Simulation summary

crystal & system & method & remark & result \\
\hline
modified H:Si(110), 1 ML H on top Si sites plus 1.6 H per nm² & recoil ejection of SiH2 from the surface, kick along the outward normal to the group SiH2 as a whole, which has 2 Si-Si bonds to the surface and whose Si lies 1.30 Å below the highest atom, 1.25 nm² cell at 0 K & RPBE on r²SCAN geometries & the same calculation in r2SCAN missed its lab check on differences between elements' cohesive energies & frozen-atom removal energy (to take neutral SiH2 far away with every atom frozen) 4.66 eV \\
hydroxylated monoclinic HfO2(001), with 7.6 bridging OH per nm², then modified (added HF: 5.7 per nm²) & recoil ejection of HfF from the surface, kick along the outward normal to the group HfF as a whole, which has 5 Hf-O and 1 Hf-F bonds to the surface and whose Hf lies 1.93 Å below the highest atom, 1.06 nm² cell at 0 K & r²SCAN & not checked against measurements & frozen-atom removal energy (to take neutral HfF far away with every atom frozen) 20.89 eV \\
Si0.5Ge0.5(100)-(2×1):H surface (initially one H per dimer atom) with HCl added at a coverage of 4.9 nm⁻² & recoil ejection of H from the surface, kick along the outward normal to the H atom, which has 1 H-Ge bond to the surface and lies 1.98 Å below the highest atom, 1.22 nm² cell at 0 K & HSE06 on r²SCAN geometries & not checked against measurements & frozen-atom removal energy (to take neutral H far away with every atom frozen) 3.23 eV \\
α-Al2O3 (0001) surface after substituting 2 Cl for O at 2.9 per square nanometre, starting from the bare surface & recoil ejection of Cl from the surface, kick along the outward normal to the Cl atom, which has 2 Cl-Al bonds to the surface and lies 0.24 Å below the highest atom, 1.37 nm² cell at 0 K & r²SCAN+rVV10 on r²SCAN geometries & not checked against measurements & frozen-atom removal energy (to take neutral Cl far away with every atom frozen) 5.79 eV \\
pristine Ge(100) in the p(2×2) buckled-dimer reconstruction after an uptake of 6.3 Br atoms nm⁻² & recoil ejection of GeBr from the surface, kick along the outward normal to the group GeBr as a whole, which has 3 Ge-Ge bonds to the surface and whose Ge lies 2.18 Å below the highest atom, 1.28 nm² cell at 0 K & RPBE on r²SCAN geometries & the same calculation in r2SCAN missed its lab check on differences between elements' cohesive energies & frozen-atom removal energy (to take neutral GeBr far away with every atom frozen) 3.62 eV \\
pristine Mo(110) after an uptake of 7.2 Cl atoms nm⁻² & recoil ejection of MoCl from the surface, kick along the outward normal to the group MoCl as a whole with ligands that it shared with its neighbours, which has 10 Mo-Mo, 1 Mo-Cl and 2 Cl-Mo bonds to the surface and whose Mo lies 1.90 Å below the highest atom, 0.84 nm² cell at 0 K & r²SCAN+rVV10 on r²SCAN geometries & the same calculation in r2SCAN missed its lab check on differences between elements' cohesive energies & frozen-atom removal energy (to take neutral MoCl far away with every atom frozen) 8.76 eV \\
reconstructed amorphous Si3N4 with NH2 and NH, plus 1.7 HF per nm² & recoil ejection of Si(NH2)2 from the surface, kick along the outward normal to the group Si(NH2)2 as a whole, which has 2 Si-N bonds to the surface and whose Si lies 1.98 Å below the highest atom, 1.16 nm² cell at 0 K & RPBE on r²SCAN geometries & not checked against measurements; a learned potential made the glass & frozen-atom removal energy (to take neutral Si(NH2)2 far away with every atom frozen) 7.39 eV \\
pristine Al(110) after an uptake of 8.9 F atoms nm⁻² & recoil ejection of F from the surface, kick along the outward normal to the F atom, which has 1 F-Al bond to the surface and is outermost, 0.90 nm² cell at 0 K & RPBE on r²SCAN geometries & the same calculation in r2SCAN missed its lab check on differences between elements' cohesive energies & frozen-atom removal energy (to take neutral F far away with every atom frozen) 6.82 eV \\